DFT results

Formula & Space group & Functional & Remark & net spin moment [μB per atom] \\
\hline
ordered Ba$_{0.5}$Ca$_{0.5}$CO$_3$ & P2$_1$/m & r2SCAN & - & 0.00 \\
SnTl$_2$O$_3$ & C2/m & vdW-DF-cx & - & 0.00 \\
ZrK$_2$O$_2$S & Cmcm & r2SCAN & - & 0.00 \\
AlInMgO$_4$ & P2/m & r2SCAN & - & 0.00 \\
Pb3ZnTiGe4O14 & C2 & PBEsol & - & 0.00 \\
TmTe3 & Cmcm & rev-vdW-DF2 & 4f moments left out & 0.00 \\
CuRa & R$\bar{3}$m & optB86b-vdW & - & 0.00 \\
beta-HfNI & - & r²SCAN+D4 & - & 0.00 \\
ScRbTe$_2$ & R$\bar{3}$m & r²SCAN+rVV10 & - & 0.00 \\
Y$_3$SbAs$_2$ & P$\bar{3}$m1 & r²SCAN+rVV10 & - & 0.00 \\
AlScSrBaPo$_5$ & Pnma & r²SCAN+rVV10 & - & 0.00 \\
ScSeCl & Pmmn & r²SCAN+rVV10 & - & 0.00 \\